First-principles data

Calculations on gaseous BrF4 (name: bromine tetrafluoride) with binary-encounter-Bethe (BEB) theory on Hartree-Fock orbitals with an ωB97M-V threshold (remark: not checked against measurements) yield an electron-impact ionisation rate coefficient for Maxwellian electrons at kT = 2 eV of 1.4e-17 m³/s, an electron-impact ionisation rate coefficient for Maxwellian electrons at kT = 3 eV of 2.2e-16 m³/s, an electron-impact ionisation rate coefficient for Maxwellian electrons at kT = 5 eV of 2.7e-15 m³/s and an electron-impact ionisation rate coefficient for Maxwellian electrons at kT = 10 eV of 2.4e-14 m³/s.